With LAK on r2SCAN geometries, we obtain for a Ga atom (bonded to 4 O; 3.61 Å from the defect) at an O vacancy holding one H (charge +1; as H on metal; the missing O was bonded to 3 Ga; nearest metals Ga at 1.8 Å, Ga at 1.9 Å, Ga at 2.4 Å, Ga at 3.3 Å and Ga at 3.6 Å) in amorphous Ga2O3 (remark: such values missed their lab check; a learned potential made the glass) a NQCC C_Q for Ga-71 of -21.7 MHz.
With DFT-r2SCAN, we obtain for a Ga atom (neighbours O at 1.80, 1.88 and 1.90 Å; H at 1.58 Å; nearest metal Zn at 3.23 Å; 1.58 Å from the defect) at an O vacancy holding one H (charge -1; as H on metal; the missing O was bonded to 2 Ga and 1 Zn; nearest metals Zn at 1.6 Å, Ga at 1.8 Å, Ga at 1.9 Å, Zn at 3.2 Å and In at 3.3 Å) in amorphous InGaZnO4 (remark: such values missed their lab check; a learned potential made the glass; it may ionize in a larger cell; metals trap two of the electrons, and in HSE06 such forms are almost never as stable as charge +1) a NQCC C_Q for Ga-71 of 20.4 MHz and a quadrupolar asymmetry parameter η_Q of 0.83.
Calculations on a Ga atom (bonded to 4 O at 1.81 to 1.90 Å) in a-InGaZnO (In:Ga:Zn = 2:2:1) (sample 5, generated by quenching, no defect introduced) with r2SCAN with semicore states (remark: such values missed their lab check; a learned potential made the glass; the sign means little, as η is near 1) yield a NQCC C_Q for Ga-71 of 23.6 MHz.
Calculations on a Ga atom (bonded to 5 O; to 4 O without the defect; 2.24 Å from the defect) at an O vacancy holding one H (charge +1; as H on metal; the missing O was bonded to 3 Ga; nearest metals Ga at 1.7 Å, Ga at 2.0 Å, Ga at 2.2 Å, Ga at 3.5 Å and Ga at 3.5 Å) in amorphous In-Ga-Zn oxide (In:Ga:Zn = 1:3:2) with HSE06 on r2SCAN geometries (remark: such values missed their lab check; a learned potential made the glass) yield a NQCC C_Q for Ga-71 of -23.7 MHz.
Calculations on a Ga atom (bonded to 5 O at 1.90 to 2.02 Å) in a-InGaZnO (In:Ga:Zn = 3:1:2) (sample 2, generated by quenching, no defect introduced) with HSE06 on r2SCAN geometries (remark: such values missed their lab check; a learned potential made the glass) yield a NQCC C_Q for Ga-71 of 12.8 MHz.
With HSE06 on r2SCAN geometries, we obtain for a Ga atom (neighbours O at 1.85, 1.86 and 1.93 Å; H at 1.54 Å; nearest metal Zn at 3.15 Å; 1.54 Å from the defect) at an O vacancy holding one H (charge +1; as H on metal; the missing O was bonded to 2 Ga and 2 Zn; nearest metals Ga at 1.7 Å, Zn at 2.5 Å, Zn at 2.7 Å, Zn at 3.4 Å and Ga at 3.6 Å) in amorphous Ga-Zn-O with Ga:Zn = 1:2 (remark: such values missed their lab check; a learned potential made the glass; includes a lasting rearrangement of the glass) a NQCC C_Q for Ga-71 of -29.3 MHz and a quadrupolar asymmetry parameter η_Q of 0.37.
With DFT-r2SCAN, we obtain for a Ga atom (bonded to 4 O; 3.77 Å from the defect) at an O vacancy holding two H (charge 0; as two H on metals; the missing O was bonded to 1 In and 2 Ga; nearest metals Ga at 1.9 Å, Ga at 2.0 Å, In at 2.2 Å, In at 3.5 Å and Ga at 3.7 Å) in amorphous In-Ga oxide (In:Ga = 1:1) (remark: such values missed their lab check; a learned potential made the glass) a NQCC C_Q for Ga-71 of -21.5 MHz and a quadrupolar asymmetry parameter η_Q of 0.85.
Calculations on a Ga atom (bonded to 4 O; 3.08 Å from the defect) at interstitial H (charge -1; as a hydroxyl; nearest metals Ga at 2.4 Å, In at 2.6 Å, Zn at 2.9 Å, Ga at 3.1 Å and Ga at 3.3 Å) in a-InGaZnO (In:Ga:Zn = 1:1:2) with HSE06 on r2SCAN geometries (remark: such values missed their lab check; a learned potential made the glass; metals trap two of the electrons, and in HSE06 such forms are almost never as stable as charge +1; includes a lasting rearrangement of the glass) yield a NQCC C_Q for Ga-71 of -12.0 MHz.
With DFT-r2SCAN, we obtain for a Ga atom (with a share of the trapped electrons; neighbours O at 1.86, 1.90 and 1.93 Å; nearest metal Ga at 2.80 Å; 1.54 Å from the defect) at an O vacancy (charge 0; the missing O was bonded to 2 Ga and 2 Zn; nearest metals Ga at 1.5 Å, Ga at 1.7 Å, Zn at 2.5 Å, Zn at 2.6 Å and Ga at 3.3 Å) in amorphous Ga-Zn-O with Ga:Zn = 5:1 (remark: such values missed their lab check; a learned potential made the glass; the sign means little, as η is near 1) a NQCC C_Q for Ga-71 of -11.4 MHz and a quadrupolar asymmetry parameter η_Q of 0.92.
Calculations on a Ga atom (bonded to 5 O at 1.82 to 2.06 Å) in amorphous In-Ga oxide (In:Ga = 3:1) (defect-free, quenched sample 2) with LAK on r2SCAN geometries (remark: such values missed their lab check; a learned potential made the glass) yield a NQCC C_Q for Ga-71 of -17.6 MHz.
With DFT-r2SCAN, we obtain for a Ga atom (bonded to 4 O; 3.51 Å from the defect) at interstitial H (charge +1; as a hydroxyl; nearest metals Ga at 2.3 Å, In at 2.5 Å, In at 2.5 Å, Ga at 2.7 Å and Ga at 2.9 Å) in amorphous In-Ga-O with In:Ga = 1:2 (remark: such values missed their lab check; a learned potential made the glass) a NQCC C_Q for Ga-71 of -20.6 MHz and a quadrupolar asymmetry parameter η_Q of 0.75.
Calculations on a Ga atom (bonded to 4 O at 1.82 to 1.86 Å) in amorphous In-Ga-Zn oxide (In:Ga:Zn = 1:2:1) (defect-free, quenched sample 3) with DFT-r2SCAN (remark: such values missed their lab check; a learned potential made the glass; the sign means little, as η is near 1) yield a NQCC C_Q for Ga-71 of 9.8 MHz and a quadrupolar asymmetry parameter η_Q of 0.96.
Calculations on a Ga atom (bonded to 4 O at 1.83 to 1.92 Å) in a-InGaZnO (In:Ga:Zn = 2:1:1) (sample 3, generated by quenching, no defect introduced) with HSE06 on r2SCAN geometries (remark: such values missed their lab check; a learned potential made the glass) yield a NQCC C_Q for Ga-71 of -18.7 MHz.
Calculations on a Ga atom (bonded to 4 O; 2.52 Å from the defect) at interstitial H (charge -1; as a hydroxyl; nearest metals Ga at 2.5 Å, Ga at 2.5 Å, Ga at 2.7 Å, Ga at 3.0 Å and Ga at 3.1 Å) in amorphous In-Ga-O with In:Ga = 1:5 with HSE06 on r2SCAN geometries (remark: such values missed their lab check; a learned potential made the glass; metals trap two of the electrons, and in HSE06 such forms are almost never as stable as charge +1; includes a lasting rearrangement of the glass) yield a NQCC C_Q for Ga-71 of -13.6 MHz.